{"compound": "regular Si atom (as a self-trapping site) near the interface of SiO2 on Si(001)", "system": "2.3 Å into the amorphous SiO2 from interface 2, at a site bonded to 4 O, Fermi level at the VBM of Si", "method": "r2SCAN", "remark": "one site in one model; not checked against measurements", "energy to form charge state 0 from the neutral as-built site [eV]": 0.00}